Computed values

| Compound | Space group | Case | Functional | Remark | Result |
|---|---|---|---|---|---|
| tetragonal lead titanate | - | Si_{Pb} | r²SCAN | - | number of singly occupied orbitals in the +2 charge state 0.0 |
| short-circuited RuAl(110)/Hf0.5Zr0.5O2(001)/RuAl(110) capacitor with a ferroelectric Pca2_1 film | - | 8 cation planes thick, ordered alloy, CsCl-type RuAl strained to fit the film, abrupt single-domain model, polarization counted from cubic fluorite, polarized from bottom to top, with one O vacancy in the outermost layer at the top interface, one per 79 Å², neutral cell, planes counted from the interface that the polarization points away from | r2SCAN+rVV10 | not checked against measurements | layer-averaged cation Bader charge (cation layer 7) 2.66 e; layer-averaged cation Bader charge (cation layer 8) 2.28 e |
| non-crystalline Ga2O3 | - | O atom (bonded to 3 Ga; 2.74 Å from the defect) at an O vacancy holding one H (charge -1; as H on metal; the missing O was bonded to 4 Ga; nearest metals Ga at 1.2 Å, Ga at 1.5 Å, Ga at 3.2 Å, Ga at 3.4 Å and Ga at 3.4 Å) | LAK on r2SCAN geometries | such values missed their lab check; a learned potential made the glass; metals trap two of the electrons, and in HSE06 such forms are almost never as stable as charge +1 | electric quadrupole coupling constant C_Q of the O-17 nucleus 5.16 MHz |
| gas-phase reaction Ti(OiPr)4 + HF → TiF(OiPr)3 + iPrOH | - | - | transition-state theory on r2SCAN-D4//PBE0-D3(BJ) | not checked against measurements; the reactants first form a complex; the barrier from the reactants' complex may be much higher | log10 of the pseudo-first-order rate constant in s⁻¹ at 100 Pa of co-reactant and 200 °C 6.0; log10 of the pseudo-first-order rate constant in s⁻¹ at 100 Pa of co-reactant and 300 °C 5.3; log10 of the pseudo-first-order rate constant in s⁻¹ at 100 Pa of co-reactant and 400 °C 4.9 |
| Rh2B | No. 62 | r2SCAN structure, axes b < a < c | GGA-PBEsol | - | ballistic-limit conductance per cross-sectional area, current crossing the (001) plane 0.511 ×10¹⁵ S/m²; ballistic-limit conductance per cross-sectional area, current crossing the (100) plane 0.619 ×10¹⁵ S/m²; ballistic-limit conductance per cross-sectional area, current crossing the (010) plane 0.626 ×10¹⁵ S/m²; ballistic-limit conductance per cross-sectional area, current crossing the (110) plane 0.631 ×10¹⁵ S/m²; ballistic-limit conductance per cross-sectional area, current crossing the (101) plane 0.597 ×10¹⁵ S/m²; ballistic-limit conductance per cross-sectional area, current crossing the (011) plane 0.613 ×10¹⁵ S/m² |
| one Rh adatom on free-standing monolayer 1T-PtSe2 with one Pt vacancy | - | - | RPBE on r2SCAN+rVV10 geometries | the same calculation in r2SCAN+rVV10 missed its lab check; a much deeper state that heals the lattice may be missing; a lower state that displaces an atom of the sheet isn't counted | −ΔE_ads at the most stable site, relative to the free atom 5.38 eV; lowest-energy-site energy with respect to an adatom on the pristine monolayer -2.90 eV |
| thermal ALD of Ir on Ir(111) using Ir(EtCp)(CHD) and N2H4 | - | doses: 10 Pa for 2 s then 100 Pa for 10 s, with 5 s purges, chd: 1,3-cyclohexadiene | a mean-field microkinetic model on r2SCAN+rVV10//rev-vdW-DF2 (worse than guessing on published processes) | this model missed its lab check; the model has no sink for the precursor's carbon, so any that stays limits growth; no sign that the precursor is stable; the window has gaps | T_max of the ALD window (temperature scan from 50 to 400 °C) 400 °C |
| 3C-SiC (space group F-43m) doped with 1.8×10²¹ cm⁻³ In occupying 3.7% of the C sites | - | periodic array of neutral dopants, at the undoped r2SCAN lattice, no spin-orbit coupling | r²SCAN | not checked against measurements | band velocity relative to the undoped band's (corrected for the array's band folding, valence band, at the level that one hole per dopant would reach) 0.72; surviving spectral weight of the unfolded band (VB, at the energy for 1 hole/dopant) 68 %; share of the band on In (valence band, at the level that one hole per dopant would reach) 1.8 %; share of the band on the replaced atom before doping (valence band, at the level that one hole per dopant would reach) 2.7 % |
| Rb + I system (two neutral atoms in free space) | - | lowest electronic state found | scalar-relativistic r2SCAN | - | ε_HOMO(R = 2.2 Å) -4.06 eV; ε_HOMO(R = 2.4 Å) -4.58 eV; ε_HOMO(R = 2.6 Å) -4.87 eV |
| interstitial lanthanum impurity in amorphous hydrogenated carbon (a-C:H, 36% H) | - | charge 0, mean over cells' lowest sites | r²SCAN | not checked against measurements; the glass is a bond-switching model; the glass settled further in some cells | E_sol vs. bulk La 0.33 eV; incorporation energy relative to an isolated La atom -3.60 eV |
| surface reaction CH3C(CH3)C(CH3)CH3_ads → CH3C(CH2)C(CH3)CH3_ads + H_ads on single-crystal Ru(0001) | - | - | harmonic transition-state theory on RPBE//rev-vdW-DF2 | - | 300 °C reverse rate constant per site at unit coverages, log10(k/s⁻¹) 5.8; log10 of the reactive sticking probability at 300 °C -14.3 |
| 3C-silicon carbide | - | B_{i}, charge +1 | r²SCAN | - | distance between B and its 3 nearest C neighbours 1.70 angstrom; harmonic boron–carbon stretch constant for the 3 closest carbon atoms 6.1 eV/Å²; distance between B and its 3 nearest Si neighbours 1.98 angstrom; harmonic boron–silicon stretch constant for the 3 closest silicon atoms 10.3 eV/Å² |
| the aqueous cleavage of the Si-N bond of Si(NH2)2(OH)-NHSiH3 (a cluster model of silicon nitride) by OH⁻ | - | no further explicit waters, etchant at 1 mol/L, associative path | r2SCAN-D4/SMD//B3LYP-D4 | this method missed its lab check; the change with temperature is unreliable; with so few waters the separated reactants lie too high, so the etchant seems too reactive; ωB97M-V's Si-N barriers are far below those from measured etch rates | log10 of the pseudo-first-order Eyring rate constant per bond in s⁻¹ at 80 °C and 1 mol/L etchant 2.3 |
| (OH + H)/Si(100)-(2×1) (one pair per dimer, all OH on one side of the row) | - | surface O atom (bonded to H and Si, and to Al of the adsorbate; donating an H bond to O; level with the adsorbate-free surface's top heavy atom) beside intact adsorbed AlMe2(OiPr), coverage 0.85 per nm² | HSE06 ΔSCF on r2SCAN+rVV10 geometries | its lab check passed, but had no case like this | O 1s binding energy (referenced to the vacuum level of the adsorbate-free surface, calibrated to one measured line) 537.51 eV |
| non-crystalline InGaZnO4 | - | O atom (bonded to 1 In, 1 Ga and 1 Zn; 1.81 Å from the defect) at an O vacancy (charge +2; the missing O was bonded to 2 In, 1 Ga and 1 Zn; nearest metals Ga at 2.1 Å, In at 2.4 Å, Zn at 2.6 Å, In at 2.8 Å and Zn at 3.2 Å) | HSE06 on r2SCAN geometries | such values missed their lab check; a learned potential made the glass; includes a lasting rearrangement of the glass | electric quadrupole coupling constant C_Q of the O-17 nucleus 4.42 MHz |
| aqueous conversion of [NbO(C6H5O2)(OH)2(H2O)] (distorted octahedral, singlet, ligand bound by 1 phenolic O and 1 phenolic OH, protonated at coordinated phenolic O) to [Nb(C6H4O2)(OH)3(H2O)] (octahedral, singlet, ligand bound by 2 phenolic O) | - | balanced by liquid water; ligand, in any protonation state: catecholate | ωB97M-V/SMD//B3LYP-D4 with no outer waters | not checked against measurements | standard-state Gibbs free energy change (25 °C) -7.1 kJ mol⁻¹ |
| MgO | Fm-3m | Li on Mg's site, charge -1 | GGA-PBEsol | - | on-site IFC of Li (isotropic) 3.5 eV/Å² |
| gaseous RuClBr3⁻ | - | quartet, anion of: tribromochlororuthenium | PBE0-D3(BJ)//ωB97X-D3(BJ) | a ground state's spin is unsure | E_el(S = 5/2) − E_el(S = 3/2) 0.03 eV; electronic energy of the S = 1/2 state relative to the S = 3/2 state 0.39 eV |
| monoclinic arsenic triselenide | No. 14 | Si_{i}, in the growth that favours it most, with chemical potentials relative to the elements of -1.05 eV for Si | r2SCAN+rVV10 with HSE06 band edges | a lower state may be missing; an unsure finite-size correction; not checked against measurements | ΔE_f(q = +4) with the Fermi energy at the VBM 0.88 eV |
| single Cr atom on freestanding 1H-TaS2 monolayer with one S vacancy in the top S layer | - | where it lands from below | rev-vdW-DF2 | - | Bader charge of Cr 0.85 e; Hirshfeld magnetic moment of Cr 2.89 μ_B; net spin moment 3.6 μ_B; shortest Cr-S distance 2.22 angstrom; shortest Cr-Ta distance 2.83 angstrom |
| aqueous conversion of [Ge(OH)3(H2O)2]⁺ (trigonal bipyramidal, singlet) to [Ge(OH)3(H2O)3]⁺ (octahedral, singlet) | - | balanced by liquid water | ωB97M-V/SMD//B3LYP-D4 with 12 explicit outer waters and a learned potential's vibrations | not checked against measurements; unsure by about 10 kJ/mol | standard-state Gibbs free energy change (25 °C) 14.0 kJ mol⁻¹ |
| gallium and niobium co-doped Hf0.5Zr0.5O2, antipolar orthorhombic phase (Pbca), at 12.5% and 12.5% of cation sites, respectively | - | stress-free, one quasi-random Hf12Zr12Ga4Nb4O64 cell | r2SCAN+rVV10 | - | mean q_B(Ga) 2.02 e; mean q_B(Hf) 2.73 e; mean q_B(Zr) 2.69 e; mean q_B(Nb) 2.88 e; mean q_B(O) -1.32 e |
| gas-phase dissociation SnH2(AsH3)⁺ → SnH2⁺ (as loosely held pieces) + AsH3 | - | - | ωB97M-V//ωB97X-D3(BJ) | not checked against measurements | ΔE_diss(0 K) 0.67 eV |
| copper (Cu) | No. 225 | substitutional Al-Mn pair (both on Cu sites), 108-site supercell, 2.65 Å apart, on lattice sites 2.53 Å apart, sharing 4 host neighbours | r²SCAN | - | minimum Mn-Cu distance 2.52 angstrom; distance of the manganese atom from its nominal lattice position 0.06 angstrom |
| self-trapped holes (a peroxide at charge +2) in amorphous Ga-Zn oxide (Ga:Zn = 2:1) | - | on atoms within a few Å of an O site at the top of the valence band, originally bonded to Ga at 1.82 Å, Zn at 1.90 Å, Zn at 1.94 Å | HISS | a learned potential made the glass; not checked against measurements, and a related check on crystals missed; one site in one model | (2+/0) transition level below the conduction band 2.70 eV; (2+/0) transition level above the valence band 1.54 eV |
| the gas-phase reaction HfI4 + SiCl(OSiH3)3 → HfClI3 + SiI(OSiH3)3 | - | second reactant: a molecular model of a chloride; surface modeled: silica | ωB97X-D3(BJ) | - | S(products) − S(reactants) at 298 K and 1 bar 1.8 J/(mol K); ΣZPE(products) − ΣZPE(reactants) -0.1 kJ mol⁻¹ |
| the 180° domain wall on (10-10) in wurtzite MgSe | - | the zigzag inversion boundary IDB*, at +3% biaxial strain across the polar axis | LDA on r2SCAN+rVV10 geometries | not checked against measurements | domain wall energy per unit area 59 mJ/m²; Peierls energy barrier for one-step translation of the whole domain wall 110.1 mJ/m² |
| cyclic surface species [CH(SiI)CHCHCHCH] on the Si termination of TaSi2(10-12) | - | - | rev-vdW-DF2 | - | nearest surface Si distance from adsorbate I 3.09 angstrom; nearest surface Ta distance from adsorbate Si 2.60 angstrom; d_min(Si_ads-Si_surf) 2.64 angstrom; nearest surface Si distance from adsorbate C 1.93 angstrom; nearest surface Ta distance from adsorbate C 2.77 angstrom; adsorbate I–Si bond length 2.61 angstrom |
| surface reaction CH2COH_ads → CHCOH_ads + H_ads on single-crystal Ni(111) | - | - | r2SCAN+rVV10//rev-vdW-DF2 | not checked against measurements | energy of reaction with all species adsorbed separately -0.61 eV |
| gas-phase reaction B(nPr)Cl2 → BHCl2 + propene | - | - | r2SCAN-D4//PBE0-D3(BJ) | the same calculation in ωB97M-V missed its lab check | ΔH‡ (298 K), one step 150.7 kJ mol⁻¹ |
| nonpolar orthorhombic Pbcn polymorph of HfO2 in which Y occupies 6.25% and Ce occupies 3.12% of the metal sites while vacancies on 1.56% of the O sites maintain electroneutrality | - | stress-free, one quasi-random Hf29Y2CeO63 cell | HSE06 on r2SCAN+rVV10 geometries | not checked against measurements | highest occupied electronic level measured from that of the polar Pca2_1 structure, with energies lined up at the anions -0.29 eV; lowest unoccupied level relative to that of the polar Pca21 phase, aligned at the anions 0.21 eV |
| N₂H₄(ads) → NH₂NH(ads) + H(ads) on Rh(111) at a Cl precoverage of 4.0 nm⁻² | - | 1.01 nm² cell | harmonic transition-state theory on RPBE//rev-vdW-DF2 | any barrier to entering the layer is left out | log₁₀ of the reaction probability per gas-surface collision at 300 °C, without blocking by the layer -7.8 |